Crystal & Space group & Case & Method & Remark & Result \\
\hline
TaSi₂C₃ & I4̄m2 & neutral hydrogen interstitial, 30-atom cell & PBEsol & - & electronic density of states near the Fermi level (within about 0.4 eV) 0.303 states/eV per atom \\
Mn5Co6Si & Immm & neutral O interstitial, 24-atom cell & PBEsol & - & electronic density of states near the Fermi level (within about 0.4 eV) 0.691 states/eV per atom; degree of spin polarisation around E_F 58.90 %; total magnetization of the cell 41.72 Bohr magnetons; largest local spin magnetic moment μ_spin 2.971 Bohr magnetons \\
AgTaSe2S & Cmc21 & - & MS-PBEl & doubtful: it includes the strain energy of another functional's geometry & mixing enthalpy with respect to Cmcm AgTaS₃ and Cmcm AgTaSe₃ 8.273 meV/atom \\
Hg2Zn2SeTe3 & P3m1 & (11-20) surface, 8.7 Å film & HSE06 & - & computed lowest direct band-gap energy E_dir 1.864 eV \\